Computed values

Crystal, System, Functional, Remark, Average distance from Zn to its nearest neighbors [Å], off-centre displacement of zinc [Å], Mean bond distance between the atom to be replaced and its first neighbours in the perfect host crystal [Å]
GaAlAs2 (P-4m2) with a substitutional Zn concentration of 3.4×10²⁰/cm³ (3.12% of Al lattice sites), "ordered alloy, periodic array of neutral dopants, at the undoped r2SCAN lattice, site symmetry -42m", r2SCAN, not checked against measurements, 2.439, 0.00, 2.454
crystalline AlP (F-43m) containing 6.25 Zn_Al impurities per hundred Al sites (1.5×10²¹ cm⁻³), "periodic array of neutral dopants, at the undoped r2SCAN lattice, site symmetry -43m", r2SCAN, not checked against measurements, 2.374, 0.00, 2.372